Calculated properties

| compound | symmetry | functional | K$_{0}$ [GPa] |
|---|---|---|---|
| PtPdTe2S2 | P2/m | PET-OMat-S (machine-learned potential) | 46 |
| antiperovskite Cr3GaN | Pm-3m | SevenNet-0 (machine-learned potential) | 224 |